Q: What does DD-PBE0 on HSE06 geometries give for a Sr substitutional on Al (Sr_Al) in wurtzite aluminum nitride in No. 186 (Q = +2, S = 3/2, point group ~Cs) (remark: the ground state is unsure)?
A: The spin population summed over all Al atoms is -0.01 electrons, the spin population summed over all N atoms is 2.86 electrons and the spin population summed over all Sr atoms is 0.15 electrons.